Q: What does PBEsol give for Cd_Pd in monoclinic As4NiPdSr2 [No. 6] (1 in 4)?
A: The lattice constant a is 4.394 Å, the lattice constant b is 4.575 Å, the lattice constant c is 8.575 Å, the mean distance from the doped site to its 5 nearest neighbours is 2.670 Å and the change in volume per atom is 1.721 %.

Q: What does HSE06 give for marcasite-type nickel diselenide(100) (12.1 Å film) (remark: doubtful: it includes the strain energy of another functional's geometry)?
A: The surface energy is 0.66 J/m2.

Task: estimate the PBEsol result for the (101) surface of HfTi2Al4 [I4/mmm] (4.1 Å film).
Answer: work function 4.40 eV

Task: estimate the r2SCAN result for rhombohedral ordered In0.5Ga0.5As(11-20) [No. 166] (9.6 Å film).
Answer: surface energy 0.30 J/m2

Q: What does PBEsol give for tetragonal HfMn2Nb(110) [No. 123] (6.5 Å film)?
A: The work function is 4.46 eV.

Q: What does r2SCAN give for As substituting for Te (site 2 of 2) in CsKNa2Te2 [P4mm] (1 in 8)?
A: The lattice constant a is 5.163 Å, the lattice constant c is 8.479 Å, the mean distance from the doped site to its 4 nearest neighbours is 3.078 Å and the change in volume per atom is -1.392 %.

Task: estimate the PET-OMAD-S+D3(BJ) (machine-learned potential) result for monoclinic Al4In2SeTe5 [No. 8].
Answer: shear modulus (Hill average) 17.96 GPa, Young's modulus (Hill average) 44.95 GPa, highest zone-centre vibration of the computed cell 424.6 cm⁻¹ and Poisson's ratio (Hill average) 0.252

Q: What does HSE06 give for the (001) surface of Nb2W [I4/mmm] (4.9 Å film)?
A: The calculated band gap is 0.00 eV.

Task: estimate the PBEsol result for monoclinic BaTe4U(100) [No. 12] (6.1 Å film).
Answer: mean distance to the nearest neighbour 3.010 Å, distance between the film's outermost nuclei 3.684 Å and shortest distance between two atoms 2.821 Å

Task: estimate the PET-MAD-S 1.6 (machine-learned potential) result for monoclinic AgGeP3Si(010) [No. 8] (7.5 Å film).
Answer: surface energy 0.65 J/m2

Task: estimate the HSE06+D3(BJ) result for trigonal MoNb2S8Sn [No. 156].
Answer: largest spin moment on one atom 0.643 μB

Task: estimate the LDA result for monoclinic BiFO3S(010) [No. 11] (10.6 Å film).
Answer: electron affinity 3.70 eV

Task: estimate the optB88-vdW result for neutral V_Cu (next to 4 Au and 8 Cu) in orthorhombic AuCu4 [No. 71] (35-atom cell, Cu-rich) (remark: doubtful: it includes the strain energy of another functional's geometry).
Answer: defect formation energy 0.48 eV

Task: estimate the r2SCAN result for neutral O_i in trigonal AgAl4Cu2Ir [No. 156] (32-atom cell).
Answer: density of states within about 0.4 eV of the Fermi level 0.251 states/eV per atom

Task: estimate the BEEF-vdW result for neutral Pd_Li in cubic LiPd2 [No. 227] (24-atom cell).
Answer: density of states within about 0.4 eV of the Fermi level 0.668 states/eV per atom

Task: estimate the r2SCAN result for tetragonal Ge8InNi6TlY4 [No. 121].
Answer: density 7.736 g/cm³, mean distance to the nearest neighbour 2.534 Å, mean distance from Tl to its 8 nearest neighbours 2.781 Å and mean distance from In to its 8 nearest neighbours 2.761 Å

Q: What does WC give for TiV2 [Fd-3m]?
A: The density of states within about 0.4 eV of the Fermi level is 2.260 states/eV per atom.

Q: What does HSE06 give for monoclinic Ga2InP2Sb(010) [No. 8] (8.2 Å film)?
A: The calculated smallest direct gap is 1.799 eV.

Q: What does PET-MAD-S 1.6 (machine-learned potential) give for monoclinic Ge2Pt5 [No. 15] (remark: doubtful)?
A: The energy of formation is -0.37 eV/atom.

Task: estimate the r2SCAN result for L12 FePd3(311) [No. 221] (4.6 Å film).
Answer: mean distance to the nearest neighbour 2.451 Å, distance between the film's outermost nuclei 3.207 Å and shortest distance between two atoms 2.381 Å

Task: estimate the r2SCAN result for As substituting for Bi in YBiO3 [C2/c] (1 in 8).
Answer: lattice constant a 10.42 Å, lattice constant b 6.224 Å, lattice constant c 10.64 Å, mean distance from the doped site to its 3 nearest neighbours 1.808 Å and change in volume per atom -0.007 %

Task: estimate the r2SCAN result for Hg substituting for Zn (site 4 of 7) in CdZn7S8 [Pm] (1 in 14).
Answer: calculated widest gap near the Fermi level 2.154 eV and calculated gap between filled and empty levels 2.154 eV

Task: estimate the HSE06 result for MnCo3Se4 [P-43m].
Answer: largest spin moment on one atom 3.361 μB

Q: What does r2SCAN give for Zn_W in monoclinic barium tungstate [No. 15] (1 in 4)?
A: The net spin moment of the cell is 4 μB and the largest spin moment on one atom is 0.827 μB.